Calculated properties

The K_i defect in AlGaSb2 (space group P-4m2, #115) (atomically ordered alloy) was studied in hybrid DFT (HSE06) (remark: a lower state may be missing; this method missed its lab check), where its highest stable charge state equals 1 e and its lowest charge state that is stable equals 0.00 e.
Within rev-vdW-DF2//r2SCAN+rVV10, the etch reaction CrF3(s) + 3 Hacac(g) → Cr(acac)3(g) + 3 HF(g) of bulk CrF3 crystal (space group R-3c) (remark: only r2SCAN+rVV10 has a lab check's verdict) is found to have a ΔE_rxn per atom removed (overall reaction) of 0.81 eV.
Within rev-vdW-DF2//r2SCAN+rVV10, iPrOH adsorbed on Si(111), with one Cl on each top Si atom (coverage 0.87 per nm², intact) (remark: not checked against measurements) is found to have a ΔE_ads (negative means binding) of -0.24 eV.
Within DFT (r2SCAN), an O atom (bonded to 3 In and 1 Zn; 2.51 Å from the defect) at an O vacancy with one H 2.2 Å away (charge -1; as H on metal; the missing O was bonded to 4 In; the metals nearest to the vacant site are In at 1.8 Å, In at 2.0 Å, In at 2.4 Å, In at 2.6 Å and In at 3.7 Å) in amorphous In-Ga-Zn-O (In:Ga:Zn = 3:1:1) (remark: such values missed their lab check; a learned potential made the glass; it may ionize in a larger cell; metals trap two of the electrons, and in HSE06 such forms are almost never as stable as charge +1) is found to have a C_Q (e²qQ/h) of ¹⁷O of 2.50 MHz and an electric field gradient asymmetry parameter of 0.29.
Within RPBE-D3(0) on r2SCAN+rVV10 geometries, one F atom on free-standing monolayer 1H-MoS2 with two S vacancies, one in each face and as close as they can be (at the transition state for passing through) (remark: bonds of the sheet break open) is found to have a net spin magnetic moment μ_s of 1 Bohr magnetons, a magnitude of the largest atomic moment opposing the main one, in its PAW sphere of 0.85 Bohr magnetons and a largest local magnetic moment (magnitude, within the PAW sphere) of 0.92 Bohr magnetons.
A surface Hf atom (bonded to 6 O, and to N of the adsorbate; 1.5 Å below the adsorbate-free surface's top heavy atom) beside intact adsorbed HNEt2 on hydroxylated monoclinic HfO2(-111) surface (2.3 terminal OH/nm², 2.3 bridging OH/nm²) (0.76 nm⁻² coverage) was studied in r2SCAN+rVV10, where its d_min(Hf–O) equals 2.07 Å, its max. Hf-O bond distance equals 2.22 Å and its Hf–N bond length to the adsorbate equals 2.44 Å.
The Au_In defect in bixbyite indium sesquioxide (space group Ia-3, #206) (In site in a shell of 6 O, mean radius 2.18 Å, charge states +1 and 0 with net moments of 1 μB and 0 μB respectively, the 0 state being metastable) was studied in DD-r2SCAN (remark: one charge is never the lowest (negative U); the host also self-traps holes; such values missed their lab check), where its FWHM at 0 K of the luminescence from hole capture by a centre of charge 0 equals 0.45 eV.
Si on C's site next to a vacancy of C in 4H-SiC (space group P63mc) (on the hexagonal site of C and the quasi-cubic site of C, net spin 1 μB at charge +1 and 0 μB at charge 0, in a metastable form at charge +1) was studied in HISS (remark: such values missed their lab check), where its energy released on relaxing charge state +1 from the equilibrium geometry of charge state 0 to its own equals 0.67 eV, its dimensionless Huang–Rhys coupling constant S for the defect relaxing in charge state +1 from its charge 0 geometry equals 17, its effective vibrational energy ħΩ of the charge +1 state along the +1/0 configuration coordinate equals 36 meV, its energy released on relaxing charge state 0 from the equilibrium geometry of charge state +1 to its own equals 0.66 eV, its dimensionless Huang–Rhys coupling constant S for the defect relaxing in charge state 0 from its charge +1 geometry equals 16 and its effective vibrational energy ħΩ of the charge 0 state along the +1/0 configuration coordinate equals 39 meV.
*CH2N(CH2)CH2CH2N → *CH2CH2N(CH2)CH2 + *N on Ni2Al3(10-11) (Al-terminated) was studied in optB88-vdW//rev-vdW-DF2 (remark: the same calculation in rev-vdW-DF2 missed its lab check), where its activation energy from the adsorbed reactant equals 1.27 eV.
Within hybrid DFT (HSE06), interstitial Ir in alpha-quartz SiO2 (space group P3221) (charge 0, spin 1/2, about C1 symmetry, nucleus: O with 2 Si at 1.61 to 1.63 Å, 2.71 Å from the atom with the most spin) is found to have a net p-electron spin within the atom's projector augmented-wave sphere of 0.024 electrons.
Within r2SCAN+rVV10, wurtzite ZnO doped with 8.33% Cd on the cation sites ((0001) film, in-plane biaxial strain +3%, a single quasi-random Zn44Cd4O48 configuration) is found to have an average Bader charge of Zn of 1.29 e, an average Bader charge of Cd of 1.22 e and an average Bader charge of O of -1.28 e.
The (10-10) surface of GaP (space group P63mc) (wurtzite structure, 20.0 Å slab, relaxed in the 1×1 cell, cut between atomic planes 2.22 Å apart, with Ga and P outermost on both sides, for the outermost P atom) was studied in DFT (r2SCAN), where its atomic displacement along the outward surface normal from the bulk-truncated position equals 0.20 Å, its in-plane displacement from the bulk position equals 0.10 Å, its Bader charge equals -0.78 e and its minimum P-Ga distance equals 2.243 Å.
the homogeneous gas reaction in which Mo(C6H6)(CO)2 oxidatively adds HI to afford MoH(C6H6)I(CO)2 was studied in ωB97X-D3(BJ), where its atomic charge of Mo in the first reactant from Hirshfeld population analysis equals 0.32 e, its I–H bond length (reacting bond, second reactant) equals 1.61 Å, its I–H Mayer bond order in the second reactant (reacting bond) equals 0.99 and its q_Hirshfeld(I) in reactant 2 equals -0.06 e.
Within HSE06 on r2SCAN geometries, an O atom (bonded to 2 In and 2 Zn; 3.47 Å from the defect) at an O vacancy (charge 0; the missing O was bonded to 5 Zn; nearest metals Zn at 1.7 Å, Zn at 1.8 Å, Zn at 2.0 Å, Zn at 2.1 Å and Zn at 2.5 Å) in amorphous InZnO_x (In/Zn = 1/2) (remark: such values missed their lab check; a learned potential made the glass; it may ionize in a larger cell) is found to have a C_Q (e²qQ/h) of ¹⁷O of -3.83 MHz.
non-polar orthorhombic (Pbcn) Hf0.5Zr0.5O2 with Se on 1.56% of the anion sites (stress-free, one quasi-random Hf16Zr16O63Se cell) was studied in DFT (r2SCAN) (remark: not checked against measurements), where its theoretical energy gap (counting any defect levels) equals 3.81 eV.
The etch step *TiF + HCl(g) → *TiF-Cl + H (on 1 O) (HCl splitting its H-Cl bond) on fluorinated anatase TiO2 (001) surface bearing 4.7 terminal F/nm² (1.28 nm² supercell) was studied in r2SCAN+rVV10, where its zero-point vibrational energy correction to the adsorption energy before reaction equals 0.04 eV and its ΔZPE of reaction (separated reactants → product) equals 0.11 eV.